Simulation summary

With BEEF-vdW, we obtain for FeIr₃ in #221 (+1.6% [001] uniaxial strain) an average DOS within approximately ±0.4 eV of the Fermi level of 1.123 states/eV per atom, a maximum atom-resolved spin moment of 2.725 μB, a strain energy of 3.220 meV atom⁻¹ and a uniaxial tensile stress (negative in compression) of 4.550 GPa.
With HSE06, we obtain for MnB4 in Immm (spins parallel) an average DOS within approximately ±0.4 eV of the Fermi level of 0.059 states/eV per atom, a spin polarization near the Fermi level of -16.96 % and a maximum atom-resolved spin moment of 0.768 μB.
Calculations on Ta2W2S7Te in P3m1 with HSE06+D3(BJ) yield an average DOS within approximately ±0.4 eV of the Fermi level of 0.278 states/eV per atom.
With HSE06, we obtain for Cr₃PtAu₄ in #10 (+2.4% [100] uniaxial strain, lateral dimensions fixed) an average DOS within approximately ±0.4 eV of the Fermi level of 0.318 states/eV per atom and a maximum atom-resolved spin moment of 3.966 μB.
With PBEsol, we obtain for Ni₅Si₂ in #15 (remark: doubtful: it relaxed to a cell whose proportions differ from the given one's by over 8%) an average DOS within approximately ±0.4 eV of the Fermi level of 0.598 states/eV per atom, a Voigt–Reuss–Hill shear modulus of 54.55 GPa, a Young's modulus E in the Hill approximation of 151.2 GPa, a VRH Poisson's ratio of 0.386, a polycrystalline P-wave velocity of 6.176 km s⁻¹ and a polycrystalline transverse sound velocity of 2.663 km s⁻¹.
Calculations on Mn₂Cd₅Ga in #55 with PBEsol yield an average DOS within approximately ±0.4 eV of the Fermi level of 0.509 states/eV per atom, a spin polarization near the Fermi level of -37.42 %, a Voigt–Reuss–Hill shear modulus of 31.79 GPa, a Young's modulus E in the Hill approximation of 84.06 GPa, a maximum atom-resolved spin moment of 3.416 μB and a VRH Poisson's ratio of 0.322.
With MS-PBEl, we obtain for Ca₇Bi₃O₂ in #139 an average DOS within approximately ±0.4 eV of the Fermi level of 0.366 states/eV per atom.
With optB88-vdW, we obtain for V₃IrRh in #65 an average DOS within approximately ±0.4 eV of the Fermi level of 1.037 states/eV per atom.
Calculations on TaMo₃Se₈ in #187 with r²SCAN+rVV10 yield an average DOS within approximately ±0.4 eV of the Fermi level of 0.199 states/eV per atom.
Calculations on CaCrCoC₂ in #119 (uud spin arrangement) with PBEsol yield an average DOS within approximately ±0.4 eV of the Fermi level of 0.687 states/eV per atom, a spin polarization near the Fermi level of -4.37 % and an E − E(FM start) of 0.000 meV per Cr atom.
Calculations on La₆Bi₃PSe₂ in #12 with PBEsol yield an average DOS within approximately ±0.4 eV of the Fermi level of 0.397 states/eV per atom.
With PBEsol, we obtain for cubic perovskite BaMoO₃ an average DOS within approximately ±0.4 eV of the Fermi level of 0.385 states/eV per atom.
Calculations on Sr₃NiAs₂O₉ in #164 with PBEsol yield an average DOS within approximately ±0.4 eV of the Fermi level of 0.290 states/eV per atom, a spin polarization near the Fermi level of -61.55 % and a maximum atom-resolved spin moment of 1.557 μB.
With PBEsol, we obtain for TaPt₆Pb in #38 an average DOS within approximately ±0.4 eV of the Fermi level of 0.525 states/eV per atom.
Calculations on Ta7Co6 in R-3m (at 6 GPa) with WC yield an average DOS within approximately ±0.4 eV of the Fermi level of 1.019 states/eV per atom.
With r2SCAN, we obtain for Ta₅WSi₈ in #38 an average DOS within approximately ±0.4 eV of the Fermi level of 0.374 states/eV per atom.